DFT results

According to PBEsol on r2SCAN geometries, dissolved Ir in Al (space group Fm-3m) (remark: the same calculation in r2SCAN missed its lab check on differences between solutes) has an equilibrium vacancy-mechanism diffusion activation energy Q, measured from its lowest-energy site of 2.25 eV.

According to r²SCAN, dissolved Be in hafnium metal (Hf) (space group P6₃/mmc) (remark: this method missed its lab check on differences between solutes) has an equilibrium vacancy-mechanism diffusion activation energy Q, measured from its lowest-energy site of 3.42 eV.

According to RPBE on r2SCAN geometries, dissolved Ge in Re (space group P63/mmc) (remark: the same calculation in r2SCAN missed its lab check on differences between solutes) has an equilibrium vacancy-mechanism diffusion activation energy Q, measured from its lowest-energy site of 4.42 eV.

At the optB86b-vdW on r2SCAN geometries level, dissolved Hf in zirconium (Zr) (space group P6₃/mmc) (remark: the same calculation in r2SCAN missed its lab check on differences between solutes) shows an equilibrium vacancy-mechanism diffusion activation energy Q, measured from its lowest-energy site of 2.91 eV.

According to RPBE on r2SCAN geometries, dissolved Y in wolfram (W) (space group Pm-3n) (remark: the same calculation in r2SCAN missed its lab check on differences between solutes) has an equilibrium vacancy-mechanism diffusion activation energy Q, measured from its lowest-energy site of 5.57 eV.

At the PBEsol on r2SCAN geometries level, dissolved Li in Ta (space group Im-3m) (remark: the same calculation in r2SCAN missed its lab check on differences between solutes) shows an equilibrium vacancy-mechanism diffusion activation energy Q, measured from its lowest-energy site of 3.85 eV.

According to RPBE on r2SCAN geometries, dissolved Os in Ag (space group Fm-3m) (remark: the same calculation in r2SCAN missed its lab check on differences between solutes) has an equilibrium vacancy-mechanism diffusion activation energy Q, measured from its lowest-energy site of 1.98 eV.

According to RPBE on r2SCAN geometries, dissolved Sc in elemental rhodium (Rh) (space group Fm-3m) (remark: the same calculation in r2SCAN missed its lab check on differences between solutes) has an equilibrium vacancy-mechanism diffusion activation energy Q, measured from its lowest-energy site of 3.25 eV.